Simulation summary

With GGA-PBE, we obtain for rhombohedral Ta8C5 in R-3m, no. 166 an average volume per atom of 13.2 Å³ per atom. Calculations on tetragonal GeO2 (uniaxially strained by -1% along [100]) with rigid-ion Morse (force field) yield a ΔE vs. the undeformed cell of 0.992 meV per atom and a uniaxial normal stress (compression negative) of -3.380 GPa. Calculations on LiBiSeTe in Pmn21 (+3% uniaxial strain along [001], other dimensions held) with GGA-PBEsol yield a mean nearest-neighbour distance of 2.702 Å, a smallest first-neighbour distance of bismuth of 2.777 Å and a maximum first-shell bond length around bismuth of 3.599 Å. Calculations on tetragonal Ti2BiKO6 in P4/mmm, no. 123 with r²SCAN yield an electron band mass of 0.74 m_e. With r²SCAN, we obtain for tetragonal InBAs2 in P-4m2, no. 115 (ε_biax = +4.5% in the (001) plane, all other strains zero) (remark: without LO-TO splitting) an ω_max(Γ) of 540 1/cm. With LDA, we obtain for rhombohedral LaBa2SbO6 in R-3, no. 148 (ε_biax = +2% in the (0001) plane, all other strains zero) (remark: doubtful) an electron band mass of 0.66 m_e. With r2SCANh, we obtain for triclinic HFeO2 in P-1, no. 2 (at a pressure of 6 GPa) a computed band gap of 2.51 eV. Calculations on Ti2NbVSi4 in Pmmm (-3% biaxial strain in the (001) plane) with GGA-PBE yield an electronic DOS in a window of about ±0.2 eV centered on the Fermi energy of 0.606 states/eV per atom, a ΔE vs. the undeformed cell of 12.32 meV per atom and a direction-averaged in-plane stress σip (positive for tension) of -4.657 GPa. With GFN1-xTB (tight binding), we obtain for rhombohedral Ag5AuCl6 in R3, no. 146 a C13 of 37.93 GPa, a C33 of 57.15 GPa and a C44 of 5.21 GPa. With GGA-PBE, we obtain for monoclinic ordered Mg0.5Hg1.5SnSe4 in C2, no. 5 an electron band mass of 0.07 m_e. With GGA-PBEsol, we obtain for a 2D sheet of BiSrS2F an ionization energy of 5.16 eV. With PBE+D3(BJ), we obtain for hexagonal VW3S8 in P-6m2, no. 187 a magnetic moment per atom of 0.07 μB per atom. Calculations on hexagonal BaLiAs in P-6m2, no. 187 (-1.2% (0001) biaxial strain) with RPBE (remark: without LO-TO splitting) yield an ω_max(Γ) of 381 1/cm. Calculations on monoclinic TiGeSiO6 in P2, no. 3 (uniaxially strained by -1% along [010]) with r²SCAN yield a computed lowest direct band-gap energy E_dir of 4.862 eV. With GGA-PBEsol, we obtain for rhombohedral ordered Hg0.5Zn0.5Te in R3m, no. 160 (-1.2% (0001) biaxial strain) a frequency of the lowest Γ-point optical mode (negative values denote imaginary frequencies) of 27.93 1/cm. Calculations on orthorhombic TaRuO4 in Cmmm, no. 65 (at a pressure of 5 GPa) with GGA-PBEsol yield a magnetic moment per atom of 0.00 μB per atom.